Calculated properties

When tetragonal BaAu₁₁ in I4₁/amd, tetragonal is calculated with r2SCAN, the plasma frequency is 4.36 eV, the r.m.s. Fermi speed is 7.32 ×10⁵ m/s, the λ × ρ0 is 20.0 ×10⁻¹⁶ Ω m², the lowest Drude plasma frequency is 3.94 eV, the largest principal value of ωp is 5.11 eV and the ρλ product along the best axis is 15.1 ×10⁻¹⁶ Ω m².

When tetragonal BaRu₂P₂ in I4/mmm, tetragonal is calculated with r2SCAN, the plasma frequency is 3.36 eV, the r.m.s. Fermi speed is 5.14 ×10⁵ m/s, the λ × ρ0 is 23.5 ×10⁻¹⁶ Ω m², the lowest Drude plasma frequency is 2.61 eV, the largest principal value of ωp is 3.68 eV and the ρλ product along the best axis is 20.3 ×10⁻¹⁶ Ω m².

We ran r2SCAN on orthorhombic Y₂Ag₄Al₃ in Fmmm, orthorhombic and found that its plasma frequency is 4.29 eV, its r.m.s. Fermi speed is 6.38 ×10⁵ m/s, its λ × ρ0 is 18.1 ×10⁻¹⁶ Ω m², its lowest Drude plasma frequency is 3.70 eV, its largest principal value of ωp is 4.56 eV and its ρλ product along the best axis is 16.2 ×10⁻¹⁶ Ω m².

We ran r2SCAN+rVV10 on monoclinic VTeSe in C2/m, monoclinic and found that its plasma frequency is 2.19 eV, its r.m.s. Fermi speed is 3.44 ×10⁵ m/s, its λ × ρ0 is 43.6 ×10⁻¹⁶ Ω m², its lowest Drude plasma frequency is 0.80 eV, its largest principal value of ωp is 3.36 eV and its ρλ product along the best axis is 22.9 ×10⁻¹⁶ Ω m².

We ran r2SCAN on orthorhombic YZrAu₆ in Pmm2, orthorhombic and found that its plasma frequency is 4.01 eV, its r.m.s. Fermi speed is 5.38 ×10⁵ m/s, its λ × ρ0 is 18.1 ×10⁻¹⁶ Ω m², its lowest Drude plasma frequency is 3.56 eV, its largest principal value of ωp is 4.60 eV and its ρλ product along the best axis is 14.2 ×10⁻¹⁶ Ω m².

When monoclinic La₆Sb₂As₃Te in C2/m, monoclinic is calculated with r2SCAN+rVV10, the plasma frequency is 2.66 eV, the r.m.s. Fermi speed is 6.17 ×10⁵ m/s, the λ × ρ0 is 43.4 ×10⁻¹⁶ Ω m², the lowest Drude plasma frequency is 2.50 eV, the largest principal value of ωp is 2.78 eV and the ρλ product along the best axis is 39.2 ×10⁻¹⁶ Ω m².

When orthorhombic Ta₅NbMo₆ in Immm, orthorhombic is calculated with r2SCAN, the plasma frequency is 7.60 eV, the r.m.s. Fermi speed is 8.19 ×10⁵ m/s, the λ × ρ0 is 7.34 ×10⁻¹⁶ Ω m², the lowest Drude plasma frequency is 7.15 eV, the largest principal value of ωp is 7.95 eV and the ρλ product along the best axis is 6.71 ×10⁻¹⁶ Ω m².

We ran r2SCAN on monoclinic Pd₆CuSb₂ in C2/m, monoclinic and found that its plasma frequency is 5.34 eV, its r.m.s. Fermi speed is 6.79 ×10⁵ m/s, its λ × ρ0 is 12.1 ×10⁻¹⁶ Ω m², its lowest Drude plasma frequency is 4.51 eV, its largest principal value of ωp is 6.28 eV and its ρλ product along the best axis is 9.43 ×10⁻¹⁶ Ω m².

We ran r2SCAN on La3Ni7Zn2 in R-3m and found that its plasma frequency is 3.12 eV, its r.m.s. Fermi speed is 3.18 ×10⁵ m/s, its λ × ρ0 is 17.1 ×10⁻¹⁶ Ω m², its lowest Drude plasma frequency is 2.42 eV, its largest principal value of ωp is 4.18 eV and its ρλ product along the best axis is 9.92 ×10⁻¹⁶ Ω m².

We ran r2SCAN on orthorhombic Sc₃ZnO in Cmcm, orthorhombic and found that its plasma frequency is 2.41 eV, its r.m.s. Fermi speed is 2.96 ×10⁵ m/s, its λ × ρ0 is 27.7 ×10⁻¹⁶ Ω m², its lowest Drude plasma frequency is 0.98 eV, its largest principal value of ωp is 3.60 eV and its ρλ product along the best axis is 13.9 ×10⁻¹⁶ Ω m².

We ran r2SCAN on tetragonal Sr₂Cu₃ZnAl₄ in P-4m2, tetragonal and found that its plasma frequency is 5.39 eV, its r.m.s. Fermi speed is 6.87 ×10⁵ m/s, its λ × ρ0 is 12.0 ×10⁻¹⁶ Ω m², its lowest Drude plasma frequency is 4.49 eV, its largest principal value of ωp is 5.79 eV and its ρλ product along the best axis is 10.2 ×10⁻¹⁶ Ω m².

We ran r2SCAN on orthorhombic Lu₂Ni₃Si₅ in Ibam, orthorhombic and found that its plasma frequency is 3.36 eV, its r.m.s. Fermi speed is 5.06 ×10⁵ m/s, its λ × ρ0 is 23.8 ×10⁻¹⁶ Ω m², its lowest Drude plasma frequency is 2.75 eV, its largest principal value of ωp is 3.71 eV and its ρλ product along the best axis is 19.6 ×10⁻¹⁶ Ω m².